Task: estimate the r²SCAN result for rhombohedral W3Zn3O8 (R-3m).
Answer: V/N 10.9 Å3/atom

Task: estimate the r²SCAN result for tetragonal Ti6ScInN2 (P4/mmm).
Answer: V/N 15.0 Å3/atom